DFT results

formula & space group & case & functional & result \\
\hline
Pd5HgAs & P4/mmm & Ni substituting for Pd (12-fold site), 1 in 20 & r²SCAN & unit-cell edge length a 4.007 Å; lattice parameter c 7.048 Å; doped-site bond distance d_avg, averaged over the 12 nearest neighbours 2.827 Å; change in cell volume per atom -0.836 % \\
2H-SnS2 & P-3m1 & Li substituting for Sn, 1 in 9 & r2SCAN+D3(BJ) & unit-cell edge length a 3.693 Å; lattice parameter c 5.513 Å; doped-site bond distance d_avg, averaged over the 6 nearest neighbours 2.601 Å; change in cell volume per atom -5.669 % \\